| crystal | system | method | shortest Zn-Ir distance from the solute [angstrom] | Bader partial charge of the Zn impurity atom [e] | Voronoi volume of the Zn solute [Å3] |
|---|---|---|---|---|---|
| zinc impurity at the CSL Σ5 (210)[001] symmetric tilt boundary in fcc iridium | most stable site, solute coverage of 1 atom per 0.83 nm² | r2SCAN | 2.41 | 0.60 | 15.1 |